Computed values

Formula	Symmetry	System	Method	Result
Ag2HgSnTe4	Fmm2	-	OFR2	cell volume per atom 33.0 Å³ per atom
ZrTi4Pt3Si8	Pm	Pd_Pt center (site 2 of 3), 1 in 6	SG4	D(E) averaged from about 0.4 eV below to about 0.4 eV above EF 0.543 states/eV per atom